Hf2Ti2VSe10 [C2/m], sheet, 1 layer
functional: rVV10
work function φ: 5.6 eV

HfTaGe [#129], (101) slab, 10.2-Å-thick slab
functional: r²SCAN
calculated energy gap: 0.0 eV

Ba₂MgAu, (110) film, ≈8-Å-thick layer with the outermost Au substituted by Ag, indices in the ordered crystal's lattice basis
functional: HSE
DOS within ~0.2 eV of EF: 0.966 states/eV per atom

AlB2-type TaB₂ [#191], W_Ta, 1 out of 8
functional: r²SCAN
DOS within ~0.4 eV of EF: 0.299 states/eV per atom

ScAl₂B₃N₆ [#157]
functional: r²SCAN
remark: doubtful: it includes the strain energy of another functional's geometry
energy of mixing ΔE_mix (reference states: AlBN₂ and ScBN₂, both in space group P3m1): 7.295 meV atom⁻¹

Sn₄OF₆ [#19]
functional: GGA-PBEsol
mean atomic volume: 19 A^3/atom

RbMgCrF6 [P312], K dopant on a Rb site, 16.7% K-doped
functional: r²SCAN+rVV10
net μ_spin per cell: 18 μB
max. atomic spin moment ms: 2.552 μB

CdZn7S7Se [P3m1], Sb substituting for Se, 1 in 4
functional: PBEsol+D3
remark: doubtful: the moment doesn't fit the electron count, so bands are partly filled on this k-mesh
net μ_spin per cell: 0.555 μB
max. atomic spin moment ms: 0.243 μB

LaO₃ [#63]
functional: r²SCAN+SOC
DOS within ~0.2 eV of EF: 0.158 states/eV per atom

CsRbPdSe2 [C2/m]
functional: vdW-DF-cx
remark: doubtful: it includes the strain energy of another functional's geometry
ΔEf: -0.9 eV/atom

La₂Pd₃InSn₄ [#115], V_Pd× (5-fold site), 30-site supercell
functional: GGA-PBEsol
DOS within ~0.4 eV of EF: 0.458 states/eV per atom

Ti₅Te₄ [#87], (110) slab, 7.1-Å-thick slab
functional: GGA-PBEsol
DOS within ~0.2 eV of EF: 0.639 states/eV per atom